{"compound": "zinc-blende ZnSe", "space_group": "F-43m", "system": "interstitial Ti", "method": "DFT-HSE06", "remark": "a lower state may be missing; a charge may not be stable; a further charge may be stable; this method missed its lab check", "highest stable charge state [e]": 3}
{"compound": "regular In–O bond near the interface between amorphous InGaZnO4 and amorphous Al2O3 on top of it", "system": "3.3 Å into the amorphous InGaZnO4 from interface 2, total charge 0, reaction: In-O + H2 → In-H + H-O", "method": "HSE06 + transition-state theory with a kT/h prefactor", "remark": "one path at one site in one model; may include a change elsewhere in the stack; the products have a lower arrangement; not checked against measurements", "log10(k_reverse [s⁻¹]) at 125 °C, incl. ZPE": 9.6, "log10(k_reverse [s⁻¹]) at 400 °C, incl. ZPE": 11.2}
{"compound": "bilayer of WSSe (S-W-Se from the bottom) on MoSSe (S-Mo-Se from the bottom) in AbA BaB stacking", "system": "bottom-up stacking notation, uppercase anions, strained into a commensurate 1×1 cell", "method": "rev-vdW-DF2", "remark": "not checked against measurements; sensitive to the choice of valence shells", "distance from the top atomic plane of the lower layer to the bottom atomic plane of the upper layer [Å]": 3.116}
{"compound": "isolated system of one neutral rhodium atom and one neutral tellurium atom", "system": "in the lowest electronic state located", "method": "scalar-relativistic r2SCAN", "energy gap between the two lowest electronic configurations found at 1.1 Å [eV]": 0.20, "energy gap between the two lowest electronic configurations found at 1.2 Å [eV]": 0.20, "energy gap between the two lowest electronic configurations found at 1.3 Å [eV]": 0.74, "energy gap between the two lowest electronic configurations found at 1.4 Å [eV]": 0.48, "energy gap between the two lowest electronic configurations found at 1.5 Å [eV]": 0.01, "energy gap between the two lowest electronic configurations found at 1.6 Å [eV]": 0.20}